DFT results

Formula & Symmetry & Functional & MLIP atomic volume at 300 K with phonon contributions [Å3/atom] \\
\hline
BaPd4Sb12 & Im-3 & a learned potential, at 300 K with vibrations, on a structure that the potential relaxed and DFT didn't & 25.37 \\